Calculated properties

MgMn3CoNi3 in #129 by DFT (r2SCAN) -> compression modulus 151 GPa